formula & symmetry & case & method & out-of-plane strain ε⊥ for the (001) orientation [%] \\
\hline
defect chalcopyrite ZnGa2Se4 & - & +2% biaxial strain in the (001) plane & PBE & -1.886 \\
EuPdPtAs2 (europium palladium platinum arsenide) & P4/nmm, No. 129 & -3% biaxial strain in the (001) plane & PBE & 4.657 \\
IrRh intermetallic & P4/mmm, No. 123 & -2.25% biaxial strain in the (001) plane & PBE & 1.898 \\
Ir2Cu intermetallic & I4/mcm, No. 140 & +2% biaxial strain in the (001) plane & PBEsol & -1.818 \\